Calculated properties

Calculations on the 193Ir Mössbauer parameters of FeCoIr3 (R3m) with DFT (r2SCAN) yield a mean isomer shift against Ir metal of 0.49 mm/s. Calculations on the 193Ir Mössbauer parameters of VIr3 (Pmmn) with DFT (r2SCAN) yield a mean isomer shift against Ir metal of 0.69 mm/s. Calculations on the 193Ir Mössbauer spectrum of CoIr3 (Pmmm) with DFT (r2SCAN) yield a mean isomer shift against Ir metal of 0.39 mm/s. With DFT (r2SCAN), we obtain for the 193Ir Mössbauer parameters of Sr2Ir4SnGe3 (P-4m2) a mean isomer shift against Ir metal of 0.05 mm/s. Calculations on the 193Ir Mössbauer parameters of Ca2Ir3ZnAl4 (P-4m2) with DFT (r2SCAN) yield a mean isomer shift against Ir metal of 1.50 mm/s. Calculations on the 193Ir Mössbauer parameters of Sc2Ir5GaB2 (P4/mbm) with DFT (r2SCAN) yield a mean isomer shift against Ir metal of -0.20 mm/s. With DFT (r2SCAN), we obtain for the 193Ir Mössbauer parameters of Fe2NiIr6 (P42/mnm) a mean isomer shift against Ir metal of 0.38 mm/s. With DFT (r2SCAN), we obtain for the 193Ir Mössbauer spectrum of Ba6Ir5O16 (Cmce) a mean isomer shift against Ir metal of -0.91 mm/s. With DFT (r2SCAN), we obtain for the 193Ir Mössbauer parameters of Ca2CoIr3Ga4 (P-4m2) a mean isomer shift against Ir metal of 0.87 mm/s. Calculations on the 193Ir Mössbauer parameters of Mo2Co3Ir3 (Amm2) with DFT (r2SCAN) yield a mean isomer shift against Ir metal of 1.19 mm/s. With DFT (r2SCAN), we obtain for the 193Ir Mössbauer parameters of La6Ir3Au (P21/m) a mean isomer shift against Ir metal of 3.51 mm/s. With DFT (r2SCAN), we obtain for the 193Ir Mössbauer parameters of Ra4LaIr3O12 (C2/m) a mean isomer shift against Ir metal of -0.53 mm/s.